At the LAK ΔSCF on r²SCAN geometries level, the O atom (of those within 4 Å) whose 1s level changes most at an O vacancy (charge +2) in amorphous ternary oxide containing gallium and zinc in a mole ratio of 2 to 1 (remark: not checked against measurements; a learned potential made the glass; without the cell's charged background, about 0.2 eV higher per unit of positive charge; some sites include a lasting rearrangement of the glass) shows a ΔEB(O 1s) averaged over the 3 sites with a first coordination shell of 3 Ga and 1 Zn, measured from the mean O value in the film without defects of 0.51 eV and a ΔEB(O 1s) averaged over the 3 sites with a first coordination shell of 1 Ga and 3 Zn, measured from the mean O value in the film without defects of 0.32 eV.
According to HSE06 ΔSCF on r²SCAN geometries, the O atom (of those within 4 Å) whose 1s level changes most at an O vacancy (charge 0) in amorphous ternary oxide containing gallium and zinc in a mole ratio of 1 to 2 (remark: not checked against measurements; a learned potential made the glass; some sites include a lasting rearrangement of the glass) has a mean O 1s core-level binding-energy shift over 28 sites (relative to the O mean in the defect-free film) of -0.24 eV, a ΔBE(O 1s) relative to the O mean in the defect-free film (min of 28 sites) of -0.97 eV, a ΔBE(O 1s) relative to the O mean in the defect-free film (max of 28 sites) of 1.14 eV, a 1-standard-deviation spread of the O 1s XPS chemical shift over 28 sites of 0.58 eV, a ΔEB(O 1s) averaged over the 6 sites with a first coordination shell of 2 Ga and 1 Zn, measured from the mean O value in the film without defects of 0.15 eV and a ΔEB(O 1s) averaged over the 5 sites with a first coordination shell of 1 Ga and 2 Zn, measured from the mean O value in the film without defects of -0.46 eV.
According to r²SCAN ΔSCF on HSE06 geometries, an O atom (bonded to 2 Si at 1.64 to 1.67 Å with an angle of 141°; 2.6 Å from the defect's centre; 0.4 Å into the Si from the interface) at a Si vacancy (charge -1; spin moment 1 μB; 2.9 Å into the Si from the interface) in a stack of SiO₂/Si(110) stack (remark: atoms' shifts narrowly missed their lab check; one small model of the interface; the mean of any spin-split line; includes this model's interface dipole) has a ΔEB(O 1s) referenced to the average line position inside the a-SiO₂ layer without the defect of -1.37 eV.
According to HSE06 ΔSCF on r²SCAN+rVV10 geometries, an O atom (in O4Ru; bonded to Ru, and to Si of the surface; O-Ru 2.01 Å, O-surface Si 1.63 Å; one of 2 alike) of reacted RuO4 (inserted into a surface Si-Si bond) on bare (100)-oriented silicon surface with asymmetric dimers in a primitive (2×2) pattern (at a coverage of 0.85/nm²) (remark: not checked against measurements; other products may be lower) has a ΔBE(O 1s) vs. O bonded to Ru in RuO₄(g) of -5.11 eV.
At the HSE06 ΔSCF on r²SCAN geometries level, an O atom (neighbours Ga at 1.87 Å (which has 5 O), Ga at 1.92 Å (4 O), Zn at 2.05 Å (5 O); 2.42 Å from the defect) at an O vacancy holding one H (charge -1; as H on metal; the missing O was bonded to 1 In, 2 Ga and 1 Zn; nearest metals Zn at 1.6 Å, Ga at 2.0 Å, Ga at 2.1 Å, In at 2.5 Å and Ga at 2.9 Å) in amorphous 2:3:1 indium-gallium-zinc oxide (remark: not checked against measurements; a learned potential made the glass; it may ionize in a larger cell; metals trap two of the electrons, and in HSE06 such forms are almost never as stable as charge +1; without the cell's charged background, about 0.2 eV higher per unit of positive charge) shows an O 1s core-level binding energy shift relative to the O average in the defect-free film of -0.13 eV.
At the HSE06 ΔSCF on r²SCAN geometries level, the O atom (of those within 4 Å) whose 1s level changes most at an O vacancy holding two H (charge 0) in amorphous In-Ga-Zn oxide (In:Ga:Zn = 4:1:1) (remark: not checked against measurements; a learned potential made the glass; some sites include a lasting rearrangement of the glass) shows a mean O 1s core-level binding-energy shift over 7 sites (relative to the O mean in the defect-free film) of 0.14 eV, a ΔBE(O 1s) relative to the O mean in the defect-free film (min of 7 sites) of -0.21 eV, a ΔBE(O 1s) relative to the O mean in the defect-free film (max of 7 sites) of 0.78 eV and a 1-standard-deviation spread of the O 1s XPS chemical shift over 7 sites of 0.33 eV.
At the LAK ΔSCF on r²SCAN geometries level, an O atom (of a hydroxyl; neighbours Ga at 1.93 Å (which has 4 O), Zn at 2.06 Å (4 O), In at 2.31 Å (6 O); H at 0.982 Å; 0.98 Å from the defect) at interstitial H (charge +1; as a hydroxyl; nearest metals Ga at 2.4 Å, Zn at 2.5 Å, Ga at 2.7 Å, Zn at 2.8 Å and In at 2.9 Å) in amorphous In-Ga-Zn oxide (In:Ga:Zn = 1:1:2) (remark: a learned potential made the glass; without the cell's charged background, about 0.2 eV higher per unit of positive charge) shows an O 1s core-level binding energy shift relative to the O average in the defect-free film of 2.50 eV.
According to LAK ΔSCF on r²SCAN geometries, an O atom (neighbours Ga at 1.88 Å (which has 4 O), Ga at 1.99 Å (4 O), Zn at 2.11 Å (4 O), Ga at 2.12 Å (4 O); 3.59 Å from the defect) at interstitial H (charge -1; as H on metal; nearest metals Ga at 1.6 Å, In at 2.1 Å, Zn at 2.9 Å, Zn at 3.4 Å and Zn at 3.4 Å) in amorphous In-Ga-Zn oxide (In:Ga:Zn = 1:2:1) (remark: not checked against measurements; a learned potential made the glass; usually not the lowest form at this charge; includes a lasting rearrangement of the glass; without the cell's charged background, about 0.2 eV higher per unit of positive charge) has an O 1s core-level binding energy shift relative to the O average in the defect-free film of 0.70 eV.
According to HSE06 ΔSCF, an O atom (bonded to 1 Ga at 1.82 Å and 2 Zn at 1.84 to 1.93 Å; 4.4 Å from the defect's centre; 1.3 Å into the amorphous InGa3Zn2O8 from the interface) at an O vacancy with added N (charge -1; 1.0 Å into the amorphous HfO2 from the interface) in a stack of non-crystalline HfO₂ layer over a non-crystalline InGa₃Zn₂O₈ underlayer (remark: atoms' shifts narrowly missed their lab check; one small model of the interface) has a ΔEB(O 1s) referenced to the average line position inside the a-InGa₃Zn₂O₈ layer without the defect of -1.20 eV.
At the PBEsol ΔSCF on r²SCAN geometries level, an O atom (bonded to 1 Si at 1.61 Å and 1 Hf at 2.00 Å with an angle of 141°; bonded to the added Si; 4.1 Å into the monoclinic HfO2(010) from the electrode's outer plane) at Si on Hf's site (3.1 Å into the monoclinic HfO2(010) from the electrode's outer plane) in a stack of TiN(001)/m-HfO₂(010)/TiN(001) stack (remark: atoms' shifts narrowly missed their lab check; one small model of the interface; the stack has a lower, rebuilt form; includes a wider rearrangement of the stack; the shift's zero is unsure by a few tenths of an eV) shows a BE(O 1s) − mean BE(O 1s in defect-free monoclinic HfO₂(010), 3–5.5 Å from the metal) of 0.68 eV, an initial-state component of the O 1s CLS vs. the mean line in pristine m-HfO₂(010) at 3–5.5 Å from the metal of 0.14 eV and a final-state term of ΔEB(O 1s) relative to the mean EB at 3–5.5 Å from the metal in defect-free monoclinic HfO₂(010) of 0.54 eV.
According to r²SCAN ΔSCF on r²SCAN+rVV10 geometries, an O atom (in CH4GaO; bonded to H and Ga; accepting an H bond from O, donating an H bond to O) of the adsorbed product of the step O-GaMe2* + H2O → O-GaMe(OH)* + CH4 (earlier: GaMe3 binds at O-H and loses Me as CH4) on hydroxylated rutile SnO2(110), with 4.7 terminal OH and 4.7 bridging OH per nm² (coverage 0.78 per nm²) (remark: not checked against measurements; the product may have lower forms) has an O 1s CLS relative to O coordinated to 2 H in an isolated H₂O molecule of -3.27 eV, an O 1s CLS in the initial-state approximation, relative to O bonded to 2 H in an isolated H₂O molecule of -0.13 eV and a final-state term of ΔBE(O 1s) vs. gas-phase H₂O (reference O bonded to 2 H) of -3.14 eV.
At the PBEsol ΔSCF on r²SCAN geometries level, F on O's site next to a vacancy of Ti in tetragonal SrTiO3 in I4/mcm (charge -3, on the O site with 2 Ti at 1.96 Å and 4 Sr at 2.67 to 2.85 Å, atom: O with 1 Ti at 1.78 Å and 4 Sr at 2.51 to 2.78 Å, 2.1 Å from the defect) (remark: such values missed their lab check) shows an O 1s XPS chemical shift vs. the equivalent site in the defect-free crystal of -0.46 eV and an O 1s XPS chemical shift vs. the mean of all oxygen sites in the defect-free crystal of -0.47 eV.